First-principles data

Within r²SCAN, ordered Mg0.5Zn0.5TiPt2 (space group #166) is found to have an average Mg Bader charge of 1.62 e, an average Ti Bader charge of 1.64 e, an average Pt Bader charge of -1.36 e and an average Zn Bader charge of 0.54 e.
Within r²SCAN, Mg2Rh2Si (space group P4/mbm) is found to have a σ_abs/V for a small spherical nanoparticle in water at λ = 400–700 nm of 20 μm²/μm³ and a σ_abs/V for a small spherical nanoparticle in water at λ = 700–1350 nm of 5.7 μm²/μm³.
Within r²SCAN+rVV10, HgSe (mercuric selenide) (space group #176) is found to have a solar absorptance of an opaque sample of 75 %, a luminous transmittance of a 10 nm thick film of 63 %, a hyperbolic spectral bandwidth Δ(ħω) of 0.00 eV and an absorptive part ε2 of the interband dielectric function averaged from 800 to 2500 nm of 2.1.
Within r²SCAN, CaIrF6·2H2O (space group #14) is found to have a mh* (∥ a) of 6.2 m_0 and a hole effective mass along [010] of 14 m_0.
Ca3InN3 (space group P63/m) was studied in r²SCAN, where its bulk modulus divided by modulus of rigidity equals 1.54, its speed of sound (longitudinal) equals 6.26 km s⁻¹, its S-wave velocity VS equals 3.69 km s⁻¹, its Debye velocity equals 4.09 km s⁻¹, its Debye temperature (ΘD) equals 472 K and its lower limit of lattice thermal conductivity equals 1.1 W/(m·K).
FeNi5Pd2 (space group #139) was studied in r²SCAN, where its zz component of the Fe electric-field-gradient tensor in its principal axis system equals -0.50 ×10²¹ V/m², its EFG asymmetry parameter η at the Fe site equals 0.00, its zz component of the Pd electric-field-gradient tensor in its principal axis system equals 1.60 ×10²¹ V/m², its EFG asymmetry parameter η at the Pd site equals 0.00, its Pd quadrupolar coupling constant CQ (absolute value) equals 25.5 MHz and its highest ν_NQR(Pd) equals 7.66 MHz.
AsPd3 (space group #82) was studied in r²SCAN, where its bulk modulus B0 equals 164 GPa.
Au3Ga2In2 (space group #12) was studied in r²SCAN, where its σ_abs/V for a small spherical nanoparticle in water at λ = 400–700 nm equals 9.9 μm²/μm³ and its σ_abs/V for a small spherical nanoparticle in water at λ = 700–1350 nm equals 3.3 μm²/μm³.